r²SCAN gives FeN₃Sr₃ (P2₁/c, No. 14) an enthalpy of formation of -0.74 eV per atom. r²SCAN gives MgScZrN3 (P3m1) an enthalpy of formation of -1.77 eV per atom. r²SCAN gives O₆RuY₂Zn (P2₁/m, No. 11) an enthalpy of formation of -2.58 eV per atom. r²SCAN gives GeO₂Si₂ (P4₂/mnm, No. 136) an enthalpy of formation of -1.53 eV per atom. r²SCAN predicts that C₂CaO₆Sn (Pbca, No. 61) has an enthalpy of formation of -1.90 eV per atom. r2SCAN+rVV10 predicts that InAlNbTe5 (P-1) has an enthalpy of formation of -0.33 eV per atom. r2SCAN+rVV10 gives La₃NbS₅ (Cm, No. 8) an enthalpy of formation of -2.20 eV per atom. r²SCAN gives In3Ge2 (R-3m) an enthalpy of formation of 0.05 eV per atom. r²SCAN predicts that BaBeO₂ (Cmce, No. 64) has an enthalpy of formation of -2.92 eV per atom. r²SCAN predicts that LaW2N3 (P4/mmm) has an enthalpy of formation of -1.00 eV per atom. r2SCAN+rVV10 predicts that MnTe₃Y (C2/m, No. 12) has an enthalpy of formation of -1.04 eV per atom. r²SCAN predicts that Ca₂O₅Y₂ (C2/m, No. 12) has an enthalpy of formation of -3.52 eV per atom. r²SCAN gives C₂CrY (P6₃/mmc, No. 194) an enthalpy of formation of -0.28 eV per atom. r2SCAN+rVV10 predicts that Cr₂IrSe₅ (C2/c, No. 15) has an enthalpy of formation of -0.52 eV per atom. r²SCAN gives Si₃V₄Zn (I4/mcm, No. 140) an enthalpy of formation of -0.34 eV per atom. r²SCAN gives Co₇Fe₆Ni₁₀O₄₀Si₇ (P1, No. 1) an enthalpy of formation of -1.82 eV per atom.